{"compound": "V2Cr4Ga3N3", "space_group": "Cmcm, orthorhombic", "system": "element: N, hole: whole", "method": "r2SCAN, with a whole hole", "N K-edge XANES first-peak cross section (full core hole) [Mb]": 2.096}